First-principles data

| Formula | Symmetry | Case | Theory | Result |
|---|---|---|---|---|
| LiCdB2 | P-6m2 | at 6 GPa | revTPSS | DOS within ~0.2 eV of EF 0.214 states/eV per atom; average Fermi velocity 8.923 10⁵ m/s |
| SnGeTe2 | R-3m | - | DFT (PBE) | cell volume per atom 29.9 Å^3/atom |